r2SCAN+rVV10 gives ThOF2 [I41/amd, #141] a formation enthalpy of -4.3 eV atom⁻¹. In the lab, ThOF2 (phase not stated) shows a formation enthalpy of -1665.2 kJ/mol (298 K). r2SCAN+rVV10 predicts that HgAu2S2 [C2/m, #12] has a formation enthalpy of -0.1 eV atom⁻¹. r2SCAN predicts that Co5Se4 [P4mm, #99] has a formation enthalpy of -0.1 eV atom⁻¹. r2SCAN+rVV10 predicts that Ba2ScVO6 [Fm-3m, #225] has a formation enthalpy of -3.3 eV atom⁻¹.